Simulation summary

Within PET-OMat-S (machine-learned potential), Mg₂CdZn₃O₆ (P3m1) (-1.2% biaxial strain in the (11-20) plane) is found to have an E(ε) − E(0) of 2.703 meV atom⁻¹ and an avg. in-plane stress (+ = tension) of -3.429 GPa. InGaPAs (Pmm2) (+1.5% biaxial strain in the (001) plane) was studied in LDA, where its E(ε) − E(0) equals 3.331 meV atom⁻¹ and its avg. in-plane stress (+ = tension) equals 1.501 GPa.